Simulation summary

hydroxylated m-ZrO₂(-111) surface (4.5 bridging OH/nm²), reaction [C2H3O2]* + Ru(tmm)(CO)3 → [C2H3O2]Ru(tmm)(CO)2* + CO (Ru(tmm)(CO)3 = tricarbonyl(trimethylenemethane)ruthenium) at a full inhibitor layer of acetic acid (bound by AcOH + OH* → C2H3O2* + H2O; 4.5 per nm²), surface cell area 1.33 nm², p = 10 Pa by transition-state theory on optB88-vdW//r²SCAN+rVV10 (remark: not checked against measurements; with estimated vibrations) -> log10(net TOF / s⁻¹) at 150 °C, without competing reactions -15.1, log10(net TOF / s⁻¹) at 250 °C, without competing reactions -12.4, log10(net TOF / s⁻¹) at 350 °C, without competing reactions -10.5